C$_3$W$_2$Zr$_2$ in Imm2 by DFT-PBEsol → Θ$_D$ (elastic) 528.9 K
Hf$_2$N$_2$Se in P6$_3$/mmc, +1.5% (0001) biaxial strain by DFT-PBEsol (remark: without LO-TO splitting) → ω$_{max}$(Γ) 636 cm^-1
CuLiSc$_2$Se$_4$ in I$\bar{4}$2m by optB88-vdW (remark: without LO-TO splitting) → ω$_{max}$(Γ) 324 cm^-1
CrFeNb$_2$ in Fm$\bar{3}$m by DFT-PBEsol (remark: doubtful) → Fermi velocity averaged over the Fermi surface 2.756 10⁵ m/s